{"formula": "Pt6Se5STe6", "sg": "P31m", "xc": "rev-vdW-DF2", "remark": "doubtful: it includes the strain energy of another functional's geometry", "ΔH_mix relative to PtSTe (P-3m1) and PtSeTe (P-3m1) [meV/atom]": 1.237}